According to r²SCAN+U and HSE06, β-RbMnCl3·2H2O has a strongest infrared line of 3472 cm-1, a strongest infrared line's intensity of 1635 km/mol, a total infrared intensity of 6695 km/mol and a highest polar longitudinal frequency of 3659 cm-1. According to r²SCAN+rVV10 and r²SCAN, BaAs in P-62m has a strongest infrared line of 99 cm-1, a strongest infrared line's intensity of 94.9 km/mol, a total infrared intensity of 310 km/mol and a highest polar longitudinal frequency of 169 cm-1.